Calculated properties

At the r2SCAN meta-GGA level, Rh (fcc) sigma-9 (221)[1-10] symmetric tilt boundary containing Mo (area per solute atom of 0.87 nm²) (remark: this method missed its lab check) shows a solute binding energy at the most stable site relative to a substitutional site in bulk Rh, negative if bound of -0.17 eV.